Simulation summary

Task: estimate the revTPSS result for rhombohedral AgPO3 in R-3 (in the unit cell of AgVO3) (remark: doubtful: the gap is so narrow that the bands may be inverted).
Answer: hole mass (harmonic mean over directions) 1.499 m_e

Task: estimate the DFT (r2SCAN) result for orthorhombic Sr2Ta2O7 in Cmc21 (-0.75% strain applied along the [010] axis) (remark: doubtful).
Answer: hole mass (harmonic mean over directions) 1.967 m_e

Q: What does hybrid DFT (HSE06) give for monoclinic KTlIn2Cl4 in P2/m (remark: doubtful)?
A: The hole mass (harmonic mean over directions) is 0.361 m_e.

Task: estimate the DFT (r2SCAN) result for cubic RaCaScSbO6 in F-43m (remark: doubtful).
Answer: hole mass (harmonic mean over directions) 1.269 m_e

Task: estimate the DFT (r2SCAN) result for tetragonal CdHgSSe in I-4m2 (remark: doubtful: the gap is so narrow that the bands may be inverted).
Answer: hole mass (harmonic mean over directions) 0.084 m_e

Task: estimate the r2SCAN+D3(BJ) result for monoclinic W2ZrS5Te in Cm.
Answer: hole mass (harmonic mean over directions) 1.679 m_e

Q: What does r2SCAN+D3(BJ) give for monoclinic C3H6O in P21/c (3 GPa) (remark: doubtful)?
A: The hole mass (harmonic mean over directions) is 4.355 m_e.

Task: estimate the DFT (PBEsol) result for rhombohedral BaCaBiBr in R-3m (-1.5% strain applied along the [1-100] axis).
Answer: hole mass (harmonic mean over directions) 1.247 m_e, energy relative to the unstrained cell 0.796 meV/atom and uniaxial stress, positive in tension -0.422 GPa

Task: estimate the DFT (r2SCAN) result for tetragonal K3SiBr7 in P4/mbm (remark: doubtful).
Answer: hole mass (harmonic mean over directions) 1.232 m_e

Task: estimate the DFT (PBEsol) result for orthorhombic Ba2BiTaO6 in Pmm2 (uniaxially strained by -3% along [010], zero transverse strain) (remark: doubtful).
Answer: hole mass (harmonic mean over directions) 1.079 m_e

Q: What does DFT (LDA) give for 2H-YCuO2 in P63/mmc (+1.2% biaxial strain parallel to (10-10)) (remark: doubtful)?
A: The hole mass (harmonic mean over directions) is 1.635 m_e.

Q: What does MS-B86bl give for monoclinic SnPtO4 in P2/m (remark: doubtful: the gap is so narrow that the bands may be inverted)?
A: The hole mass (harmonic mean over directions) is 1.698 m_e.

Task: estimate the DFT (PBEsol) result for Zn8SeS3Te4 in C2.
Answer: hole mass (harmonic mean over directions) 0.266 m_e

Task: estimate the r2SCAN+D3(BJ) result for triclinic CH3F2NOS in P-1 (0.5 GPa) (remark: doubtful: two programs disagree under rVV10).
Answer: hole mass (harmonic mean over directions) 6.096 m_e

Q: What does SOGGA give for Li3NbS2Se2 in Cmm2 (+1.6% biaxial strain in the (100) plane) (remark: doubtful)?
A: The hole mass (harmonic mean over directions) is 1.756 m_e.

Task: estimate the r2SCAN+D4 result for orthorhombic C5H3I2N in Fmm2 (2 GPa).
Answer: hole mass (harmonic mean over directions) 0.835 m_e